DFT results

[PBEsol+D3(BJ)] Ge3Si3N8 (space group C2), -1% uniaxial strain along [100]: calculated band gap Eg = 2.84 eV
[MACE-MPA-0 (machine-learned potential)] Li3RuC4 (space group Immm) (remark: doubtful: it relaxed to a cell whose proportions differ from the given one's by over 8%): volume per atom = 11.2 Å^3/atom
[DFT-r2SCAN] HfTi3O8 (space group C2/m), -0.75% uniaxial strain along [001] (remark: doubtful): average electron effective mass = 0.98 m_0
[rev-vdW-DF2] PtScSb (space group F-43m), cell parameters taken from ScNiSb: direction-averaged hole mass mh (harmonic mean) = 0.298 m_0, Voigt–Reuss–Hill shear modulus = 70.17 GPa, Young's modulus (Voigt–Reuss–Hill average) = 189.7 GPa, elastic stiffness constant C11 = 290.4 GPa, elastic stiffness constant C12 = 174.3 GPa
[LDA (VWN)] rock-salt VN (space group Fm-3m): average DOS within approximately ±0.2 eV of the Fermi level = 0.857 states/eV per atom, average band velocity magnitude at EF = 4.410 10⁵ m/s
[PET-OMat-S (machine-learned potential)] TaNbO4 (space group Cmmm): K0 = 231 GPa
[MACE-MPA-0 (machine-learned potential)] AlZn2Zr (space group P4/mmm), cell parameters taken from ZrZn2Ga: Voigt–Reuss–Hill shear modulus = 76.15 GPa, Young's modulus (Voigt–Reuss–Hill average) = 187.8 GPa, elastic stiffness constant C11 = 204.4 GPa, elastic stiffness constant C12 = 94.82 GPa, elastic stiffness constant C13 = 69.70 GPa, elastic stiffness constant C33 = 182.9 GPa
[DFT-PBEsol] CaSO4 (space group F-43m): K0 = 48 GPa [expt.: CaSO4 (anhydrite, Cmcm): bulk modulus = 54 GPa]
[PET-OMat-S (machine-learned potential)] SnGe3Se2Te2 (space group Pm) (remark: doubtful: it includes the strain energy of another functional's geometry): formation energy from the elements = -0.18 eV/atom
[PW91] MoW3S4Se4 (space group Cm), biaxial ε∥ = -0.8%, (100) plane: calculated band gap Eg = 0.85 eV
[DFT-PBE] double perovskite barium ferromolybdate, pressure: 4.5 GPa: lattice constant a = 8.049 Å, ρ = 6.655 g/cm3, mean distance to the closest neighbouring atom = 2.141 Å [expt.: Ba2FeMoO6 (double perovskite, Fm-3m) at ambient pressure: a = 8.073 Å (polycrystal)]
[rSCAN] ordered Sn0.125Si0.375Ge0.5 (space group P3m1): average DOS within approximately ±0.2 eV of the Fermi level = 0.069 states/eV per atom
[SevenNet-l3i5 (machine-learned potential)] NbSnO4 (space group R-3m) (remark: without LO-TO splitting): top zone-centre optical mode = 573 1/cm
[SevenNet-l3i5 (machine-learned potential)] RhFeGe (space group P-62m): elastic stiffness constant C44 = 58.48 GPa, Poisson's ratio νH in the Hill approximation = 0.389, longitudinal wave velocity of the polycrystalline aggregate = 5.097 km s⁻¹, polycrystalline shear wave velocity = 2.169 km s⁻¹, Debye temperature (elastic) = 299.6 K
[DFT-PBEsol] Mg2Co (space group P-3m1): volume per atom = 16.5 Å^3/atom
[PET-MAD-S 1.6 (machine-learned potential)] VZrHfN3 (space group P3m1): formation energy from the elements = -1.68 eV/atom